DFT results

formula & space group & method & remark & E$_{form}$ [eV atom⁻¹] \\
\hline
orthorhombic Zn$_7$P$_{10}$ & Fdd2 & r2SCAN & - & -0.2 \\
tetragonal Hg$_4$Te$_3$S & P$\bar{4}$m2 & r2SCAN+rVV10 & - & -0.2 \\
orthorhombic Ba$_4$CaCu$_2$O$_6$(CO$_3$) & Amm2 & r2SCAN & Its Cu is formally divalent, but has no moment here. Opposed spins weren't tried, and may lie lower and have a far wider gap, so this state and its values may be false & -2.3 \\
SrCaO2 & P4/mmm & r2SCAN & - & -3.0 \\
rhombohedral CdZnTeSe & R3m & r2SCAN+rVV10 & - & -0.6 \\
trigonal CdZnSeS & P3m1 & r2SCAN & - & -0.8 \\
tetragonal U$_2$IrC$_2$ & I4/mmm & r2SCAN & - & -0.5 \\
orthorhombic Sr$_2$Cu$_2$O$_5$ & Pbam & r2SCAN & - & -1.8 \\